Simulation summary

formula; space group; case; theory; result
Zr2Se3; #12; -; r²SCAN; "width of the hyperbolic range of photon energy 0.00 eV; chroma C* 8; lightness L* 55; redness a* 8; yellowness b* -3; least plasma energy over polarisations 2.97 eV"
defect chalcopyrite ZnGa2Se4; I-4; -; an optimally tuned hybrid (PBE-based, with a spin-orbit correction); computed excess of the least direct gap over the band gap, by the optimally tuned hybrid 0.00 eV
ZnTl2F4; #139; -; HSE; "computed least direct gap 4.93 eV; density 7.42 g/cm³"
Ca2OF2; #164; temperature: 300; Boltzmann equation in r2SCAN; "mean lattice thermal conductivity in r2SCAN at 300 K 5.82 W/(m K); lattice thermal conductivity in its worst direction at 300 K by the Boltzmann equation in r2SCAN 5.80 W/(m K); ratio of the best direction's lattice thermal conductivity to the worst's at 300 K by the Boltzmann equation in r2SCAN 1.01; mean width of the phonons, as a share of their frequency, in r2SCAN at 300 K 2.9 %; share of the lattice thermal conductivity that is tunnelling between modes at 300 K by the Boltzmann equation in r2SCAN 7 %"